DFT results

In₂O₃ (cubic, Ia-3) with 4.17% I occupancy of the O sublattice (1.9×10²¹ cm⁻³), periodic neutral impurities, r2SCAN lattice of the undoped host, spin-orbit coupling neglected; HSE06 on r2SCAN geometries (remark: not checked against measurements); Fermi level above the conduction band edge (undoped host with as many electrons in rigid bands) 1.708 eV; density of states at the Fermi level (undoped host with as many electrons in rigid bands) 2.3e+21 per eV per cm³
(OH + H)/AlN(101̄0) at full coverage (one OH atop each surface Al, one H atop each surface N), band of the O-H stretch of weakly hydrogen-bonded OH bonded to Al (one mode per cell) at the reacting site after the step O-H* + HfCl4 → O-HfCl3* + HCl, in-plane cell area of 0.9 nm²; rev-vdW-DF2 (remark: not checked against measurements; the product may have lower forms); infrared intensity (per cell, field normal to the surface) 0.0 km/mol
amorphous In-Ga oxide (In:Ga = 1:2), O atom (bonded to 3 Ga; 2.89 Å from the defect) at an O vacancy holding one H (charge -1; as H on metal; the missing O was bonded to 3 Ga; nearest metals Ga at 1.6 Å, In at 2.2 Å, Ga at 2.3 Å, Ga at 2.9 Å and Ga at 3.4 Å); HSE06 on r2SCAN geometries (remark: such values missed their lab check; a learned potential made the glass; metals trap two of the electrons, and in HSE06 such forms are almost never as stable as charge +1); quadrupole coupling C_Q of ¹⁷O 5.42 MHz
silicon dangling bond with two Si neighbors and one O neighbor, near the interface between Si(001) and Al₂O₃, 0.6 Å into the Si from interface 1, the upper (001) face of Si against Al2O3, total charge +1, reaction: Si-H → bare Si + H in a nearby bond; HISS + transition-state theory with a kT/h prefactor (remark: one path at one site in one model; the same calculation in HSE06 missed its lab check); log10 of the zero-point-corrected reverse rate per second (at 125 °C) 3.2; log10 of the zero-point-corrected reverse rate per second (at 400 °C) 7.4